First-principles data

| Compound | System | Method | Remark | Ratio of its resistance to that of a Cu line with a 2 nm liner at 10 nm trench width | Ratio of its resistance to that of a Cu line with a 2 nm liner at 20 nm trench width | Ratio of its resistance to that of a Cu line with a 2 nm liner at 50 nm trench width |
|---|---|---|---|---|---|---|
| polycrystalline C11b MoSi2 interconnect line with a 0.5 nm nonconducting liner | AR = 2 (depth/width), T = 295 K, fully diffuse walls (p = 0), grain size equal to line width | r2SCAN + a Boltzmann-Landauer line model | not checked against measurements; some of the line model's inputs missed their lab checks; the comparison may favor copper; the grain boundaries' resistance may depend on the cell; the grain boundaries' resistance may not be converged | 21.3 | 28.7 | 26.4 |